Calculated properties

Compound	Space group	System	Functional	Remark	Result
InGaAl2Sb4	P-4m2	-	PBEsol+D3	-	directional harmonic mean hole mass ⟨1/m_h*⟩⁻¹ 0.075 m_0
tetragonal YCo2Ge2	No. 139	+3% biaxial strain in the (001) plane	BEEF-vdW	-	mean atomic volume 16 A^3/atom
rhombohedral Sn2Ge2SSe3	No. 160	-	GGA-PBEsol	doubtful: it relaxed to a cell whose proportions differ from the given one's by over 8%	lowest Γ-point phonon frequency excluding acoustic modes (imaginary reported as negative) 22.82 cm-1
orthorhombic BaYAgS2Te	No. 63	-	GGA-PBEsol	-	formation energy from the elements -1.5 eV per atom
tetragonal CaHfN2	No. 122	-	MACE-MPA-0+D3(BJ) (machine-learned potential)	doubtful: it relaxed to a cell whose proportions differ from the given one's by over 8%	formation energy from the elements -1.6 eV per atom
orthorhombic TaNbP2O10	No. 38	-	HISS	-	mean atomic volume 13 A^3/atom
rhombohedral MgCdS2	No. 160	at 6 GPa	HSE12	-	calculated E_g (direct) 3.555 eV
orthorhombic Pb2GeSeTe2	No. 44	on the lattice of Pb2SnSeTe2	HSE06	-	calculated bandgap energy 1.1 eV
cubic ScZrRuPt	No. 216	+2% biaxial strain in the (001) plane, other dimensions held	r²SCAN	-	average nearest-neighbour interatomic distance 2.870 angstrom; minimum first-shell distance around Ru 2.870 angstrom; maximum distance from Ru to its first-shell neighbors 2.870 angstrom
tetragonal AlB2N3	No. 119	+1.5% biaxial strain in the (110) plane	TASK	-	calculated E_g (direct) 4.758 eV
cubic YScPd2	No. 225	-	HSE06	-	C44 22.25 GPa; Poisson's ratio ν_H in the Hill approximation 0.375; v_L (polycrystal) 4.380 km s⁻¹; polycrystalline shear wave velocity 1.959 km s⁻¹; θ_D from elastic constants 243.1 K
trigonal BaCaZn2Al2	No. 164	-	HSEsol	-	C33 78.69 GPa; C44 24.54 GPa; Poisson's ratio ν_H in the Hill approximation 0.200; v_L (polycrystal) 4.708 km s⁻¹; polycrystalline shear wave velocity 2.884 km s⁻¹; θ_D from elastic constants 325.2 K
cubic MgCaScIn	No. 216	-	SG4	-	incompressibility 47 GPa
rhombohedral Al7PAs5Sb	No. 160	on the lattice of Ga7PAs5Sb	r²SCAN	-	calculated bandgap energy 0.7 eV
hexagonal BaAg2Sn3	No. 191	-	r2SCAN+D3(BJ)-ATM	-	mean atomic volume 27 A^3/atom
trigonal YLaAl2Si2	No. 164	-	HSE06	-	lowest Γ-point phonon frequency excluding acoustic modes (imaginary reported as negative) 111.3 cm-1